First-principles data

Si: silicon with 1 Pd and 2 H added, and 1 Si removed, in charge state −1, structure 5f0ecc | PBEsol | energy referenced to the starting point 0.01 eV